Simulation summary

Calculations on an In atom (bonded to 6 O at 2.13 to 2.32 Å) in a-In-Ga-O (cation ratio In:Ga = 2:1) (pristine structure from quench run 6) with HSE06 on r2SCAN geometries (remark: such values missed their lab check, which had only other elements; a learned potential made the glass) yield a ¹¹⁵In NMR quadrupolar coupling parameter C_Q of -176 MHz.
With r²SCAN, we obtain for an In atom (bonded to 5 O; 3.53 Å from the defect) at an O vacancy (charge +2; the missing O was bonded to 3 In and 1 Zn; nearest metals In at 2.5 Å, In at 2.6 Å, Zn at 2.7 Å, In at 2.9 Å and In at 3.4 Å) in amorphous phase of In-Ga-Zn-O with 3:1:1 cation stoichiometry (remark: such values missed their lab check, which had only other elements; a learned potential made the glass) a ¹¹⁵In NMR quadrupolar coupling parameter C_Q of 113 MHz and a quadrupolar asymmetry parameter η_Q of 0.73.